Simulation summary

Within r2SCAN+rVV10, the reaction C2H2(g) → C2H2* (addition to dangling bonds; one C atom bonds to each site) at the two atoms of the upper terrace's last dimer (bare Si and bare Si) on otherwise hydrogen-terminated Si(001) 2x1 surface with rebonded SB-type steps (4.73 nm² simulation cell) is found to have a ΔE_ZPE of the intrinsic activation barrier (adsorbed state → TS) of -0.04 eV, a zero-point energy correction to the transition-state energy relative to the separated reactants of 0.01 eV and a ΔZPE of reaction (separated reactants → product) of 0.14 eV.

The etch step (*CH2)(*O)2SiF + HF(g) + HF(g) → (*CH2)(*O)SiF2 + *OH + HF(g) (HF breaking the Si-O back bond, with a second HF as the proton's relay; CH2 in place of one of the site's O neighbours) on α-cristobalite SiO2(101) slab terminated by 4.9 single Si–OH groups per nm² of surface (lateral cell size: 1.63 nm²) was studied in r2SCAN+rVV10, where its vibrational zero-point correction to ΔE‡ with respect to the pre-reaction adsorption complex equals -0.04 eV, its ZPE correction to the transition-state energy relative to the separated reactants equals 0.12 eV, its zero-point vibrational energy (ZPVE) correction to the coadsorption energy of the two unreacted molecules equals 0.16 eV and its vibrational zero-point energy of the separated products relative to that of the separated reactants equals 0.10 eV.

The reaction SiH2Cl* + H* → SiH2* + HCl(g) (elimination from an adsorbed fragment; the group's Cl leaves with the other site's H, and its Si atom bonds to that site) at neighbouring atoms of two dimers in one row (Ge-SiH2Cl and Ge-H) on 2×1-reconstructed Si(001), otherwise H-terminated (2.36 nm² simulation cell) was studied in r2SCAN+rVV10, where its ZPE(TS) − ZPE(initial state of the path) equals -0.11 eV and its zero-point energy correction to the reaction energy to the separated products equals -0.07 eV.

Within r2SCAN+rVV10, the reaction S-H* + Hf(NMe2)4 → S-Hf(NMe2)3* + HNMe2 (first ligand exchange) on germanium (100)-(2×1) surface passivated with one SH and one H per dimer, SH groups in a line on one side of the dimer row (1.28 nm² simulation cell) (remark: the reference surface relaxed to a lower form) is found to have a ΔE_ZPE of the intrinsic activation barrier (adsorbed state → TS) of -0.03 eV, a zero-point energy correction to the transition-state energy relative to the separated reactants of -0.01 eV, a change in the pre-reaction adsorption energy on including ZPE of 0.02 eV and a zero-point vibrational contribution to the energy of reaction, from isolated reactants to isolated products of 0.11 eV.

The etch step (*N)2(*NH)Ge(NH2) + HF(g) + H2O(g) → (*N)2(*NH)GeF + H2O(g) + NH3(g) (HF replacing NH2, with H2O as the proton's relay; Ge in place of the reacting Si atom) on NH2/NH-terminated β-Si3N4(0001) (6.0 NH2/nm², 6.0 NH/nm²) (lateral cell size: 1.50 nm²) was studied in r2SCAN+rVV10, where its vibrational zero-point correction to ΔE‡ with respect to the pre-reaction adsorption complex equals 0.06 eV, its ZPE correction to the transition-state energy relative to the separated reactants equals 0.25 eV, its zero-point vibrational energy (ZPVE) correction to the coadsorption energy of the two unreacted molecules equals 0.19 eV and its vibrational zero-point energy of the separated products relative to that of the separated reactants equals 0.03 eV.